Simulation summary

Formula & Case & Functional & Remark & Energy of the proposed path's top less that on the clean surface, both relative to the gas [eV] \\
\hline
reaction Mo((CH3)3CN)2Cl2* → Mo((CH3)3CN)2Cl* + Cl* on Mo(110) precovered with 9.1 NH per nm² & supercell area of 1.75 nm² & RPBE//rev-vdW-DF2 & the layer has a lower arrangement that the search missed; the barrier may be far too high, as the path may not begin at the reactant's lowest pose; no saddle was found on the path; the clean surface's value is doubtful & 2.56 \\
the reaction Ta(CH3)3Cl2* → Ta(CH3)3Cl* + Cl* on Si-terminated TaSi2(10-12) precovered with 7.9 Cl per nm² & 1.53 nm² cell & rev-vdW-DF2 & this method missed its lab check on clean surfaces' barriers; the layer has a lower arrangement that the search missed; the surface itself rearranges; counts from the reactant's rearranged layer; the top may be too high, as its layer is in a higher form than the reactant's; may include a further rebuilding of the surface; no saddle was found on the path; it binds differently on the clean surface & 1.81 \\